First-principles data

Task: estimate the vdW-DF2 result for CoCuGe2 (Pmn21).
Answer: calculated bandgap 0.0 eV

Task: estimate the DFT-LDA result for scandium monosulfide (R-3m) (under +3% of biaxial strain in the (111) plane).
Answer: D(E) averaged from about 0.4 eV below to about 0.4 eV above EF 0.573 states/eV per atom

Q: What does GGA-PBEsol give for the (11-20) face of wurtzite beryllium oxide (P63mc) (10.8 Å film)?
A: The electron affinity is 1.3 eV.
In experiments on BeO (P63mc), the electron affinity is 1.5 eV.

Task: estimate the EAM (force field) result for the (010) face of Ta2W3 (Fmmm) (6.8 Å film).
Answer: surface energy per unit area 2.3 J/m2

Q: What does r²SCAN give for the (100) face of MgZnO2 (Cmmm) (15.7 Å film)?
A: The work function φ is 6.0 eV.

Task: estimate the PBE+D3(BJ) result for a sheet of Mg2ZnCl6 (C2/m) (1 layer).
Answer: hole effective mass (harmonic mean over directions) 1.407 m0

Q: What does MACE-MPA-0 (machine-learned potential) give for YInAlGaO6 (R3)?
A: The atomic volume is 11 Å^3/atom.

Q: What does GGA-PBE give for Te substituting for Br in KBr (R-3m) (under -2.4% of biaxial strain in the (111) plane, 1 in 16)?
A: The total spin moment per cell is 1 Bohr magnetons.

Task: estimate the MACE-MPA-0 (machine-learned potential) result for CoVP2 (P63/mmc).
Answer: bulk elastic modulus 197 GPa

Q: What does GGA-PBE give for AlInGa6As8 (Pm)?
A: The E_f is -0.3 eV atom⁻¹.

Q: What does HSE06@PBE give for the Vac_Te⁰ defect in a sheet of InGaSeTe (36-atom cell) (remark: doubtful)?
A: The ionization potential (IP) is 5.5 eV.

Task: estimate the GGA-PBEsol result for the (10-11) face of BaCd2Sb2 (P-3m1) (3.7 Å film).
Answer: surface energy per unit area 0.4 J/m2